Calculated properties

Calculations on wurtzite GaN with Sc on 50% of the cation sites ((0001) film at +2% biaxial strain, one quasi-random Ga24Sc24N48 cell) with r2SCAN+rVV10 yield a Bader charge of Ga (average) of 1.63 e, a Bader charge of Sc (average) of 1.90 e and a Bader charge of N (average) of -1.76 e. Calculations on Re on Mo's site beside O on S's site in free-standing monolayer 2H-MoS2 with rev-vdW-DF2 (remark: such values missed their lab check) yield a charge-state transition level (0/+1) referenced to the VBM of 1.19 eV, a charge-state transition level (0/+1) under the CBM of 0.54 eV and a (+1/0) charge transition level relative to the vacuum level of -4.97 eV. With DFT (LDA), we obtain for Ruddlesden-Popper-type Sr3Ti2O7 with zirconium substituting for 1 of the titanium atoms in 2 formula units (stress-free, space group C2, the ideal Ruddlesden-Popper cell's axes a ≤ b, single domain at 0 K and fixed strain) (remark: the same calculation in r2SCAN+rVV10 missed its lab check; functionals disagree over twofold along one direction; the cell is polar, so this may be a frozen ferroelectric's response; its symmetry isn't settled) a mean static relative permittivity of 98.3, a zero-frequency relative permittivity along a of 134, a static κ along the b axis of 135 and a c-axis static κ of 25.7. With harmonic transition-state theory on RPBE//rev-vdW-DF2, we obtain for C54-TiSi2(111), Si-terminated: cyclo[CH2CH2CH2CH2CH2CH]* → cyclo[CH2CH2CH2CH2CHCH]* + H* a log10 of the forward rate coefficient in s⁻¹ at 200 °C of -2.7, a log10 of the forward rate coefficient in s⁻¹ at 300 °C of -0.1, a log10 of the forward rate coefficient in s⁻¹ at 400 °C of 1.8 and a 300 °C reverse rate constant per site at unit coverages, log10(k/s⁻¹) of 4.8. With r2SCAN+rVV10, we obtain for cation-deficient wurtzite Al0.67Sc0.33N with 4.17% of cation sites vacant to compensate Ti on 12.5% of cation sites (zero stress, single Al24Sc16Ti6N48 SQS, lowest-energy unconstrained switching path found, 48 f.u. reversed) (remark: the saddle is unconfirmed) a cell volume per cation at the saddle point of 22.45 Å³, a ratio of lattice constants c/a at the transition state of 1.269 and a theoretical band gap E_g (at the transition state) of 1.55 eV. With RPBE//rev-vdW-DF2, we obtain for CH3CO adsorbed on W(110) (remark: the same calculation in rev-vdW-DF2 missed its lab check) a formation energy referenced to gas-phase CH4, H2O and H2 of 1.44 eV. Calculations on Cl atom transfer from adsorbed NbCl3 to the Si-terminated NbSi2(10-12) surface, leaving NbCl2* with harmonic transition-state theory on r2SCAN+rVV10//rev-vdW-DF2 (remark: the same calculation in rev-vdW-DF2 missed its lab check on barriers; the surface itself rearranges) yield a log10 of the forward rate coefficient in s⁻¹ at 200 °C of 7.4, a log10 of the forward rate coefficient in s⁻¹ at 300 °C of 8.4, a log10 of the forward rate coefficient in s⁻¹ at 400 °C of 9.0 and a 300 °C reverse rate constant per site at unit coverages, log10(k/s⁻¹) of 9.3. With LC-ωPBE-D3(BJ)/SMD//B3LYP-D4, we obtain for the aqueous cleavage of the Si-O bond of SiH2(SiH3)-OH (a cluster model of silicon) by F⁻ (associative pathway, 3 additional explicit waters, etchant concentration 1 mol/L) (remark: this method missed its lab check; no saddle was found, so a constrained structure stands in for it) a Gibbs free energy change at 25 °C from the separated reactants to transition state 1 (Si-F bond-forming step) of 50.0 kJ mol⁻¹ and a free energy of the second transition state (Si–O bond breaking and hydrogen transfer) with respect to the isolated reactants at 25 °C of 86.9 kJ mol⁻¹. Calculations on the reaction C4H4N* + H* → pyrrole at a full inhibitor layer of pyrrole (bound by pyrrole + OH* → C4H4N* + H2O; 2.7 per nm²) on a-Al2O3 (7.2 OH/nm²) (A = 1.11 nm² per cell) with transition-state theory on rev-vdW-DF2//r2SCAN+rVV10 (remark: r2SCAN+rVV10 missed its lab check on layers' densities and losses; one patch of a glass that a learned potential made; the slab has a lower form) yield an Arrhenius parameter E_a for the forward rate constant at 250 °C of 0.46 eV, a decadic logarithm of the rate constant for the forward step in s⁻¹ at 250 °C of 8.7, a log10 of the back-reaction rate constant in s⁻¹ at 250 °C of 5.7, an Arrhenius desorption energy E_des of the gaseous product, T = 250 °C of 0.45 eV and a log10[k_des(product) (s⁻¹)] at 250 °C of 11.4. Calculations on a Zn atom (bonded to 4 O; 2.45 Å from the defect) at interstitial H (charge +1; as a hydroxyl; nearest metals Zn at 2.5 Å, In at 2.7 Å, Ga at 3.2 Å, Ga at 3.4 Å and Zn at 3.5 Å) in underdense amorphous InGaZnO4 of density 5.24 g/cm³ with LAK on r2SCAN geometries (remark: such values missed their lab check; a learned potential made the glass) yield a ⁶⁷Zn NQCC (C_Q) of 20.7 MHz. Calculations on initially bare TiN(100), after adsorbing 2.8 Br per nm² (0.71 nm² cell) with r2SCAN+rVV10 (remark: from a provisional projection) yield a mean ICOHP per Br–Ti bond, added Br with 1 Ti neighbours of -3.76 eV and a mean Br-Ti bond order (ICOBI) for added Br bonded to 1 Ti of 0.77. Calculations on the point defect V_Mg in rock-salt magnesia (defect charge -1, spin state S = 1/2, local symmetry close to C_4v) with PBEsol on HSE06 geometries (remark: HSE06, which gave the structure, may spread the hole too far) yield a total spin population on the Mg atoms of -0.01 electrons and a total spin population on the O atoms of 1.01 electrons. With DFT (LDA), we obtain for rutile TiO2 with 1 Ti replaced by Mg and 2 by Ta in a supercell of 8 formula units (lowest-energy config. found, stress = 0, s.g. Imm2, ideal-rutile axes a ≤ b) (remark: the same calculation in PBEsol on the r2SCAN+rVV10 structure missed its lab check) an electronic dielectric constant along a of 6.41, a clamped-ion permittivity along the b axis of 6.41 and a high-frequency dielectric constant along c of 7.22. With DFT (r2SCAN), we obtain for wurtzite ZnO doped with 66.7% Mg on the cation sites (σ = 0, Mg32Zn16O48 SQS (one configuration), homogeneous P reversal, wurtzite → h-BN-like → inverted wurtzite) (remark: the same calculation in r2SCAN+rVV10 missed its lab check; real films switch at far lower fields) an intrinsic coercive field from max. dE/dP along the path, forward switching of 9.6 MV/cm and a homogeneous-switching coercive field from the path's steepest slope, backward of 9.7 MV/cm. Calculations on the gas-phase dissociative electron attachment e⁻ + ZnH(OSiMe3) → ZnH⁻ + OSiMe3 with B2GP-PLYP-D3(BJ)//ωB97X-D3(BJ) (remark: not checked against measurements) yield a minimum energy thermochemically required for the reaction at 0 K of 3.97 eV. Calculations on the isolated neutral Ca–As diatomic system (lowest-energy state found, with respect to the isolated atoms) with scalar-relativistic ωB97M-V (remark: not checked against measurements) yield a two-body interaction energy at 1.8 Å separation of 4.317 eV, a two-body interaction energy at 2 Å separation of 1.374 eV, a two-body interaction energy at 2.2 Å separation of 0.099 eV and a two-body interaction energy at 2.4 Å separation of -0.700 eV. Calculations on hexagonal GaN (layered, basal planes fixed flat) with 18.8% Zn cation-site occupancy and a compensating N-site vacancy fraction of 6.25% (fully relaxed, single Ga39Zn9N45 SQS) with DFT-PBEsol (remark: not checked against measurements) yield a relative energy with respect to the wurtzite phase of 339.4 meV per formula unit. Calculations on lutetium nickel borocarbide (LuNi2B2C) [I4/mmm] (structure optimized with r2SCAN) with PBEsol + Boltzmann transport with a constant mean free path (remark: the same calculation in r2SCAN missed its lab check) yield a normal Hall coefficient at 295 K (low field along a, negative for n-type conduction) of -2.67 ×10⁻¹⁰ m³/C, an ordinary Hall resistivity per unit field ρ_H/B at 295 K for weak B along c (negative for electron-like conduction) of -3.08 ×10⁻¹⁰ m³/C and a directional mean of the ordinary Hall coefficient for ω_cτ ≪ 1 at 295 K (R_H < 0 for electrons) of -2.81 ×10⁻¹⁰ m³/C. Calculations on TiO2 (rutile) ((111) film strained 50% of the way to the lattice of SnO2, space group Cc, the ideal rutile cell's axes a ≤ b) with DFT-PBEsol (remark: not checked against measurements) yield an a-axis length of 4.672 Å, a lattice parameter b of 4.672 Å, a c lattice parameter of 2.945 Å, a V_f.u. of 32.11 Å³ and a greatest deviation of any interaxial angle from 90° of 1.8 deg. Calculations on PO on Al-terminated θ-CuAl2(001) with RPBE//rev-vdW-DF2 (remark: the same calculation in rev-vdW-DF2 missed its lab check) yield a formation energy referenced to gas-phase H2O, PH3 and H2 of -1.32 eV. Calculations on F at the Σ7(321)[-111] symmetric tilt GB in bcc Mo (interstitial segregant, 2.69 atoms/nm² of boundary) with r2SCAN + Landauer transport (remark: this method missed its lab check on pure metals' clean boundaries; may not be converged) yield a Δγ_GB (specific resistance change from the clean GB) of 0.236 fΩ m², a resistance–area product (RA) of 1.00 fΩ m², a mean electron reflection probability of 54.4 % and an area-normalized Landauer conductance of 0.5424 ×10¹⁵ S/m². With DD-r2SCAN, we obtain for the point defect V_Hf in zircon-type hafnium orthosilicate (spin-polarized, total moment 2 μB at charge state +2 and 1 μB at charge state +1, not the lowest-energy structure but a metastable one at charge state +1) a mass-weighted atomic displacement between the relaxed +2 and +1 charge states of 2.69 amu^½ Å and a largest atom displacement on changing charge state, +2/+1 of 0.17 Å. With DFT (r2SCAN), we obtain for an O atom (bonded to 3 In and 1 Zn; 2.86 Å from the defect) at interstitial H (charge -1; as a hydroxyl; nearest metals In at 2.6 Å, In at 2.7 Å, In at 2.8 Å, In at 2.9 Å and In at 2.9 Å) in amorphous In-Zn-O with In:Zn = 5:1 (remark: not checked against measurements; a learned potential made the glass; it may ionize in a larger cell; metals trap two of the electrons, and in HSE06 such forms are almost never as stable as charge +1; includes a lasting rearrangement of the glass; without the cell's charged background, about 0.2 eV higher per unit of positive charge; with the core hole its sign may differ) an initial-state O 1s binding energy relative to the average for oxygen in the defect-free film of -0.32 eV and an initial-state contribution to the O 1s binding energy shift, referenced to the same atom with no defect present of -0.69 eV. Calculations on an Sr_Hf + V_O complex at the (010)-plane 180° domain wall in Pca2₁ orthorhombic HfO2 (X_2^- mode keeps its sign across the DW, polar layers unshifted, q = 0, pair at (0, 0, 0) and (0.25, -0.25, 0.25) in the nonpolar reference cell, O_3c site, 1 pair/53 Å² of DW) with r2SCAN+rVV10 (remark: not checked against measurements; the defect partly reverses its neighbours; the defect changes its form as the wall passes) yield a defect energy offset between the two domains, magnitude of 0.990 eV.